anisotropic Eliashberg theory in r²SCAN gives hexagonal LuPdSn (P-62m) a Tc (anisotropic Eliashberg, r2SCAN) of 0.3 K. anisotropic Eliashberg theory in r²SCAN gives monoclinic Zr2RuGa3 (Pm) a Tc (anisotropic Eliashberg, r2SCAN) of 5.9 K. anisotropic Eliashberg theory in r²SCAN gives tetragonal AuPb3 (I-42m) a Tc (anisotropic Eliashberg, r2SCAN) of 4.8 K. Experiment gives it a superconducting temperature of 4.4 K (tetragonal). anisotropic Eliashberg theory in r²SCAN gives tetragonal ordered Mg0.5Zn0.5Ga (P4/mmm) a Tc (anisotropic Eliashberg, r2SCAN) of 3.4 K.